First-principles data

1. KNa2Au3As2 in R-3m, Pb substituting for Na, 1 in 8: HSE06 (remark: doubtful: it includes the strain energy of another functional's geometry) ΔE<sub>sub</sub> 1.8 eV
2. WFeIr<sub>6</sub> in No. 123, Ag<sub>Ir</sub> center (site 2 of 2), site fraction 1/24: GGA-PBEsol ΔE<sub>sub</sub> 1.7 eV
3. Zn4SSeTe2 in R3m, I substituting for Se (site 2 of 2), 1 in 6: GGA-PBEsol ΔE<sub>sub</sub> 1.5 eV
4. HfRhNiZn in No. 119, Zr<sub>Hf</sub> center, site fraction 1/8: r²SCAN ΔE<sub>sub</sub> 0.1 eV
5. Y<sub>2</sub>TeS in No. 160, Se<sub>Te</sub> center, site fraction 1/13: r²SCAN ΔE<sub>sub</sub> -0.7 eV
6. In<sub>5</sub>P<sub>2</sub>AsSb<sub>2</sub> in No. 119, Pb<sub>In</sub> center (next to 2 P and 2 Sb), site fraction 1/25: HSE06 (remark: doubtful) ΔE<sub>sub</sub> 1.4 eV
7. YCuO<sub>3</sub> in No. 62, Ca<sub>Y</sub> center, site fraction 1/8: PET-OMat-S+D3(BJ) (machine-learned potential) ΔE<sub>sub</sub> 3.3 eV
8. gamma-Y<sub>2</sub>Si<sub>2</sub>O<sub>7</sub> in No. 14, In<sub>Si</sub> center, site fraction 1/8: GGA-PBEsol ΔE<sub>sub</sub> 7.5 eV
9. Hf<sub>4</sub>NbC<sub>4</sub> in No. 87, Mo<sub>Nb</sub> center, site fraction 1/4: MACE-MPA-0 (machine-learned potential) ΔE<sub>sub</sub> 0.4 eV
10. NaSe<sub>2</sub> in No. 122, Te<sub>Se</sub> center (4-fold site), site fraction 1/32: vdW-DF3-opt2 (remark: doubtful: it includes the strain energy of another functional's geometry) ΔE<sub>sub</sub> 0.3 eV
11. Pd<sub>5</sub>Cu<sub>2</sub>Sb in No. 69, Ga<sub>Sb</sub> center, site fraction 1/4: GGA-PBEsol ΔE<sub>sub</sub> -0.2 eV
12. La<sub>2</sub>PdZnAs<sub>2</sub>O<sub>2</sub> in No. 115, Se<sub>As</sub> center, site fraction 1/8: r2SCAN+rVV10+SOC ΔE<sub>sub</sub> -1.0 eV
13. Cu3AsSe4 in I-42m, N substituting for Se, 1 in 16: r²SCAN ΔE<sub>sub</sub> 1.8 eV
14. YRh<sub>4</sub>Ga<sub>6</sub> in No. 187, Pt<sub>Rh</sub> center (9-fold site), site fraction 1/12: HSE06 ΔE<sub>sub</sub> -0.3 eV
15. 6R-TaSe<sub>2</sub>, W<sub>Ta</sub> center (site 1 of 2), site fraction 1/8: r2SCAN+rVV10 (remark: doubtful: it includes the strain energy of another functional's geometry) ΔE<sub>sub</sub> 1.8 eV
16. rhombohedral perovskite KNbO<sub>3</sub>, Cs<sub>K</sub> center, site fraction 1/9: GGA-PBEsol ΔE<sub>sub</sub> 1.1 eV